HISS gives neutral Zn on the Al site (ZnAl) (site 2 of 3) in Ta2Zn3Al3 [Pmmm] (simulation box of 32 atoms) an electronic density of states near the Fermi level (within about 0.4 eV) of 0.205 states/eV per atom. DFT-PBEsol predicts that CdZn2S3 [Cmc21] has a heat of formation of -0.75 eV/atom. DFT-r2SCAN predicts that the (010) facet of In2MnZr2S6 [C2/m] (10.9 Å thick) (remark: not the ground state) has a specific surface energy of 0.75 J/m^2. PET-MAD-S 1.6 (machine-learned potential) predicts that ScGe2 [P21/m] has an isotropic shear modulus μ (Hill approximation) of 59.72 GPa, an isotropic Young's modulus in the Voigt–Reuss–Hill (VRH) scheme of 143.8 GPa, a Hill-averaged Poisson ratio of 0.204, a polycrystalline longitudinal sound velocity of 5.299 km s⁻¹, an isotropic aggregate VS of 3.232 km s⁻¹ and a θD from elastic constants of 402.4 K.